compound  symmetry  system  method  remark  DOS near EF (about ±0.4 eV) [states/eV per atom]
Sc4PS4  I4/m  neutral Sc vacancy, 36-atom cell  TASK  -  0.157
YPdZn₄  No. 216  hafnium substituting for yttrium, 1 out of 4  r²SCAN  doubtful: the cells may differ in a second way, such as a distortion that only some of them made, so their differences needn't come from the stated change  0.537
TiRh₂  No. 62  -  HSE12s  -  0.422
ordered Hf₂In₀.₅Ga₀.₅  No. 124  neutral indium antisite on the gallium site, supercell of 24 atoms  optB88-vdW  -  1.026
Ta6VC7  R-3m  Nb substituting for Ta (site 3 of 3), 4.17% Nb  PBEsol  doubtful: the cells may differ in a second way, such as a distortion that only some of them made, so their differences needn't come from the stated change  0.347
Sr₈Pd₅Au  No. 82  barium substituting for strontium (next to 1 Au and 2 Pd), 1 out of 16  r2SCAN+SOC  -  0.465
Ca₂IrO₄  No. 65  -  r²SCAN  -  0.404
TaVCo  No. 46  -  WC  -  1.127